Calculated properties

Q: What does r²SCAN+SOC give for a silicon substitutional on arsenic (Si_As) in ScPd4As2 (space group P42/mnm, no. 136) (1 in 8)?
A: The substitution energy E_sub is -0.58 eV.

Task: estimate the PBEsol result for a chromium substitutional on iron (Cr_Fe) (site 1 of 4) in Fe7Co (space group P4/mmm, no. 123) (1 in 28) (remark: doubtful).
Answer: a 3.959 Å, c-axis lattice parameter 5.598 Å, average nearest-neighbor distance at the 8-coordinate dopant site 2.422 Å and lattice volume change on a per-atom basis 0.251 %